DFT results

NbPtCu (P-6m2), neutral vacant platinum site, 36-atom host supercell, chemical potentials taken from the elemental phases; optPBE-vdW (remark: doubtful: it includes the strain energy of another functional's geometry); defect formation energy: 1.53 eV